DFT results

We ran TM on hexagonal MgAlB₄ in P6/mmm, hexagonal and found that its mean atomic volume is 8.8 Å³ per atom.
When tetragonal Cs₂AuCdI in P4/nmm, tetragonal (under 8 GPa pressure) is calculated with rMS-RPBEl, the mean atomic volume is 32.1 Å³ per atom.